Formula  Space group  Functional  Remark  Result
Lu2Zr3Pt3  Ama2  r2SCAN  -  formation energy per atom -1.00 eV atom⁻¹
1.8 um GaP (dopant conc. 1E+16 cm-3)  -  VASP (PBE)  an upper limit  log₁₀ J_tun at breakdown -20 A/cm²
wurtzite zinc monoxide  -  r2SCAN  -  shallow-donor binding energy in the hydrogenic effective-mass approximation 36.51 meV; effective donor Bohr radius aD 21.6 Å; static relative permittivity εr screening a point charge 9.1
AlGaAs2 (1.15 µm, 1e15 cm⁻³ doping)  -  diode avalanche simulation with ionisation coefficients from HSE06-matched PBE bands and PBE phonons  -  breakdown voltage 43.8 V
HfSi3  Cmcm  r2SCAN  -  total magnetic moment per atom 0.00 Bohr magnetons per atom
ScNi3  Pm-3m, No. 221  r2SCAN  -  total magnetic moment per atom 0.15 Bohr magnetons per atom
Hf5Sn3H8  P4/mmm, No. 123  r2SCAN  -  formation energy per atom -0.42 eV atom⁻¹
DyNi12B6  R-3m, No. 166  r2SCAN  -  volumetric mass density 8.28 g/cc; formation energy with respect to competing phases -28 meV per atom; DOS at the Fermi level 0.47 per eV per atom
Li2CdCl4  Imma, No. 74  r2SCAN  -  STH level depth 2.89 eV; self-trapping energy of the hole polaron 1.01 eV; hole hopping activation energy Ea 0.21 eV
B1 thallium monochloride  -  r2SCAN+rVV10  -  total magnetic moment per atom 0.00 Bohr magnetons per atom
Ca2OsH6  Fm-3m, No. 225  the study of doping limits (r2SCAN, against HSE06's band edges)  -  VBM-referenced Fermi energy at the hole-doping limit 0.88 eV; upper limit of the Fermi level under n-type doping, measured down from the CBM -0.13 eV; larger of the doping-limit offsets EC − E_lim(n) and E_lim(p) − EV 0.88 eV
(210)-oriented ZrCuAu2 surface  Fm-3m, No. 225  r2SCAN  -  work function φ 4.40 eV